Calculated properties

La3Pt2Ge4 (space group C2/m), Lu substituting for La (site 2 of 2), 11.1% Lu | optB88-vdW | density of states within about 0.4 eV of the Fermi level 0.517 states/eV per atom